DFT results

- a-InGaZnO4 (cooling rate 270 K/ps), In atom (neighbours O at 2.05, 2.10, 2.21, 2.25 and 2.26 Å; nearest metal Ga at 3.01 Å; 4.67 Å from the defect) at an O vacancy holding one H (charge 0; as H on metal; the missing O was bonded to 1 In and 3 Zn; nearest metals Zn at 1.9 Å, Zn at 2.1 Å, Zn at 2.3 Å, In at 2.5 Å and Ga at 3.7 Å): HSE06 on r2SCAN geometries (remark: not checked against measurements; a learned potential made the glass; the structure isn't a minimum in HSE06; this method's Ga and In couplings were 30 to 70% too small in two measured radicals; the isotropic part lacks core polarization; this form is never the stable one in HSE06) ¹¹⁵In isotropic hyperfine coupling constant 265 MHz, principal hyperfine parameter A_ii of ¹¹⁵In (smallest in magnitude) 251 MHz, ¹¹⁵In A-tensor principal value (middle by absolute value) 254 MHz, principal hyperfine parameter A_ii of ¹¹⁵In (largest in magnitude) 290 MHz
- a-In–Ga–Zn–O with cation ratio In:Ga:Zn = 5:1:6, Zn atom (bonded to 5 O; 2.88 Å from the defect) at an O vacancy (charge +2; the missing O was bonded to 4 Zn; nearest metals Zn at 2.5 Å, Zn at 2.6 Å, Zn at 2.6 Å, Zn at 2.9 Å and Zn at 3.0 Å): r2SCAN meta-GGA (remark: not checked against measurements; a learned potential made the glass; without the cell's charged background, about 0.2 eV higher per unit of positive charge; with the core hole its sign may differ) initial-state Zn 1s core-level binding energy shift relative to the Zn average in the defect-free film 0.13 eV, change in the atom's initial-state Zn 1s binding energy on introducing the defect 0.05 eV
- a-In–Ga–Zn–O with cation ratio In:Ga:Zn = 3:2:1, O atom (bonded to 2 In and 1 Ga; 3.00 Å from the defect) at an O vacancy (charge +2; the missing O was bonded to 4 In; nearest metals In at 2.3 Å, In at 2.5 Å, In at 2.6 Å, In at 2.9 Å and In at 3.2 Å): HSE06 on r2SCAN geometries (remark: such values missed their lab check; a learned potential made the glass) ¹⁷O quadrupolar coupling constant C_Q 4.61 MHz
- monoclinic zirconium dioxide, (Nb_Zr–V_O) defect complex, charge 0, spin 1/2, on the O site with 4 Zr at a mean 2.21 Å, about C1 symmetry, nucleus: Nb with 6 O at 2.04 to 2.26 Å, part of the defect and with the most spin: HSE06 hybrid DFT (remark: transition-metal guests' couplings missed their lab check; much of the isotropic part may be the PAW potential's error; the PAW potential put a test molecule's isotropic part far off; the orbital term is left out, and may be large) smallest-magnitude principal value of the ⁹³Nb hyperfine tensor -59.9 MHz, intermediate-magnitude ⁹³Nb A-tensor eigenvalue -99.6 MHz, largest-magnitude principal value of the ⁹³Nb hyperfine tensor -351 MHz, core-polarization contribution to the ⁹³Nb isotropic hyperfine coupling constant -45.3 MHz
- wurtzite AlN (P63mc), Be on Al's site next to Li on Al's site, charge -1, spin 1, about C1 symmetry, nucleus: Li with 4 N at 1.91 to 2.30 Å, part of the defect, 2.18 Å from the atom with the most spin: r2SCAN on HSE06 geometries ⁷Li isotropic hyperfine coupling constant -4.51 MHz, ⁷Li dipolar hyperfine coupling T (A∥ = a_iso + 2T) -1.47 MHz, ⁷Li quadrupole coupling constant (QCC) 0.36 MHz, atomic spin population (Voronoi partitioning) 0.066 electrons
- rutile SnO2 (P42/mnm), Zn on Sn's site next to a vacancy of O, charge +1, spin 1/2, about Cs symmetry, nucleus: Sn with 6 O at 2.06 to 2.08 Å, 4.82 Å from the atom with the most spin, mean of 2 alike: r2SCAN on HSE06 geometries (remark: the isotropic part lacks core polarization) isotropic ¹¹⁹Sn hyperfine coupling constant A_iso 21.0 MHz, anisotropic part (A∥ − a)/2 of the ¹¹⁹Sn hyperfine interaction -0.67 MHz
- germanium (Ge), (As_Ge–As_Ge) defect complex, lowest-energy configuration for each charge state: r2SCAN meta-GGA (remark: the pair may not be bound) ΔV_rel (q = +2, E_F = E_V) 7.4 Å^3, relaxation volume of the defect with charge +2, electron chemical potential at the CBM 22.3 Å^3, dΔE_f/dε for (001) in-plane biaxial strain (positive in tension), q = +2, ε_F = 0 at the VBM -43 meV/%, rate of change of formation energy with axial tensile strain, stress applied along [110] only, charge +2, electron chemical potential at the valence band maximum -21 meV/%
- β-Si3N4(0001) covered with NH2 (6.0 nm⁻²) and NH (6.0 nm⁻²), band of the antisymmetric N-H stretch of weakly hydrogen-bonded NH2 bonded to Hf and Si (one mode per cell) at the reacting site after the step N-H* + HfCl4 → N-HfCl3* + HCl, 1.5 nm² supercell: rev-vdW-DF2 (remark: not checked against measurements; the product may have lower forms) IR intensity per cell with the field normal to the surface 11 km/mol
- ordered Hf0.5Zr0.5O2 (Pc), (Si_Hf–Si_Hf) defect complex, polar orthorhombic phase, Hf and Zr in alternate (001) planes, charge 0, C1 symmetry, local vibrational mode: the highest of 3 found about its light atoms, mostly of atoms other than the defect's Si and Si: r2SCAN meta-GGA (remark: may lie within the host's longitudinal optical band) fraction of the mode's kinetic energy on one O atom 1.71 Å from the defect Si atom 0.54, fraction of the mode's kinetic energy on one O atom 1.87 Å from the defect Si atom 0.20, fraction of the mode's kinetic energy on one O atom 1.70 Å from the defect Si atom 0.06, fraction of the mode's kinetic energy on the defect Si atom that is closer to its nearest O 0.05, squared amplitude of the normalized mass-weighted eigenvector on an O atom close to the defect 0.03
- bare Mo(110), band of the antisymmetric Mo-N stretch of N bonded to two C and two Mo (mixed with the skeletal bend at N bonded to two C and two Mo; one mode per cell) at the reacting site before the step NMe2* → MeN=CH2* + H* (earlier: NMe2 is adsorbed alone), 1.1 nm² cell: DFT (PBEsol) ⟨d⟩ of the stretching bonds 2.185 Å
- W segregated at the Σ7 (321)[-111] symmetric tilt grain boundary in fcc Ir, area per solute atom of 0.83 nm²: DFT (PBEsol) (remark: only its sign in r2SCAN was checked against measurements) Rice-Wang change in work of separation per solute atom, solute at its most stable site on either fracture surface (negative if embrittling) -0.27 eV
- CH3CH2CH3(ads) → CH3CH2CH2(ads) + H(ads) on Al/Cu-terminated η2-CuAl(001) in the b < c < a axis setting: harmonic transition-state theory on rev-vdW-DF2 (remark: this method missed its lab check on barriers) log₁₀ of the forward rate constant k_f (s⁻¹) at 200 °C -1.2, log₁₀ of the forward rate constant k_f (s⁻¹) at 300 °C 1.0, log₁₀ of the forward rate constant k_f (s⁻¹) at 400 °C 2.6, log10 of the reverse rate coefficient in s⁻¹ per surface site at 300 °C, for unit coverages of the reacting species 0.6, log10 of the reactive sticking coefficient at 300 °C -11.5